Computed values

| compound | system | functional | remark | quadrupole coupling C_Q of ¹⁷O [MHz] |
|---|---|---|---|---|
| InGaZnO$_4$ (amorphous, quench rate = 270 K/ps) | O atom (bonded to 1 In, 1 Ga and 1 Zn; 3.12 Å from the defect) at an O vacancy holding one H (charge -1; as H on metal; the missing O was bonded to 1 In and 2 Ga; nearest metals Ga at 1.7 Å, Ga at 1.8 Å, In at 2.5 Å, Ga at 3.4 Å and Zn at 3.4 Å) | LAK on r2SCAN geometries | such values missed their lab check; a learned potential made the glass; metals trap two of the electrons, and in HSE06 such forms are almost never as stable as charge +1; includes a lasting rearrangement of the glass | 4.29 |